Crystal	Symmetry	System	Method	Remark	Result
amorphous InGaZnO_x (In/Ga/Zn molar ratio 2/3/1)	-	O atom (neighbours Ga at 1.88 Å (which has 4 O), Ga at 1.88 Å (4 O), Ga at 1.89 Å (5 O)), undefected host, quenched structure no. 3, broadening width 1 eV, energies corrected to reproduce the experimental peak in ZnO	r2SCAN with a full core hole	not checked against measurements; a learned potential made the glass	maximum cross-section σ_max of the 1st of 2 O K-edge absorption peaks 1.32 Mb; O K-edge absorption cross section at the 2nd of 2 peaks 1.02 Mb
Ge(100)-p(2×2) (clean, buckled dimers)	-	band of the Ge-N stretch of N bonded to two C and Ge (mixed with the motion of the slab's own bonds; the lower in wavenumber of 2 such; one mode per cell) at the reacting site after the step Hf(NEtMe)4 → Hf(NEtMe)3* + NEtMe*, computational cell 1.3 nm² in area	GGA-PBEsol	another conformer than in r2SCAN+rVV10; the product may have lower forms	d_avg of the bonds involved in the stretching mode 1.880 angstrom
F at the coincidence interface of Ru(0001) with two sheets of graphene	-	1 solute per 0.82 nm², 13:16 surface-cell coincidence, twist 13.9°, graphene strain -1% and -1%	r2SCAN+rVV10	not checked against measurements; an idealized interface, with no sites tried inside the graphene	surface segregation energy E_seg^surf relative to substitution in bulk Ru, solute on the Ru fracture surface (negative if bound) -5.17 eV
MgZnSe2	No. 115	As replacing Zn (As_Zn), ordered phase of the alloy	r2SCAN+rVV10 with HSE06 band edges	-	lowest stable charge state -1 e
hydroxylated monoclinic HfO2(001), with 7.6 bridging OH per nm²	-	reaction O-H* + SiH(NMe2)3 → O-SiH(NMe2)2* + HNMe2 (first ligand exchange), 1.06 nm² cell	rev-vdW-DF2//r2SCAN+rVV10	not checked against measurements	adsorption energy E_ads of the reactant (negative = exothermic) -0.98 eV; reaction energy with reactants and products at infinite separation 0.34 eV; reaction energy ΔE at the best site sampled, with reactants and products at infinite separation -1.21 eV; energy change on going from infinitely separated reactants to surface-bound products, before any desorb -0.90 eV; gaseous product desorption energy 1.23 eV
gaseous Hf(CF3)Cl3	-	name: trichloro(trifluoromethyl)hafnium	G0W0@ωB97X-D3(BJ)//ωB97X-D3(BJ)	not checked against measurements	binding energy of occupied level 7, counted from the highest, with levels of like energy grouped 15.1 eV; binding energy of occupied level 8, counted from the highest, with levels of like energy grouped 15.7 eV; binding energy of occupied level 9, counted from the highest, with levels of like energy grouped 16.7 eV; binding energy of occupied level 10, counted from the highest, with levels of like energy grouped 19.0 eV; binding energy of occupied level 11, counted from the highest, with levels of like energy grouped 19.8 eV; binding energy of occupied level 12, counted from the highest, with levels of like energy grouped 23.1 eV
SiO2 (amorphous, 4.1 surface OH per nm²)	-	surface O atom (bonded to Si, and to Sn of the adsorbate; accepting an H bond from O; 0.4 Å below the adsorbate-free surface's top heavy atom) beside the adsorbed product of the step O-H* + Sn(NMe2)4 → O-Sn(NMe2)3* + HNMe2, coverage = 0.69/nm2	PBEsol ΔSCF on r2SCAN+rVV10 geometries	its lab check passed, but had no case like this; one small patch, and a learned potential made the glass; the surface is metastable, as it has a lower form; the product may have lower forms	E_B(O 1s) (adsorbate-free surface E_vac = 0, calibrated to one experimental line) 537.34 eV; O 1s core-level shift with respect to the substrate line -0.82 eV
one W atom adsorbed on Ru(0001) containing 25 at.% W in the topmost layer	-	-	r2SCAN+rVV10	the added element's arrangement is assumed	shortest distance to an Ru atom at the transition state of the lowest-barrier hop 2.24 angstrom; adatom height at the transition state of the easiest hop, relative to the clean surface's outermost atom 1.80 angstrom; Bader charge at the transition state for the most favourable hop 0.26 e; unsigned Hirshfeld spin moment of the adatom in the transition state for the easiest hop 0.00 μ_B